When Y5Rh2Sb (I4/mcm) is calculated with r2SCAN, the colour CIELAB (L*) is 74, the colour CIELAB (a*) is 1, the colour CIELAB (b*) is 3 and the colour CIELAB (C*) is 4.
When Cu2BSe3 (Cmc21) is calculated with r2SCAN, the states at the Fermi level is 0.61 per eV per atom.